In2Ba3As2P2 (Cm, no. 8), -1.5% biaxial strain parallel to (001) | r²SCAN | strain energy per atom: 3.866 meV/atom | direction-averaged in-plane stress σ_ip (positive for tension): -1.270 GPa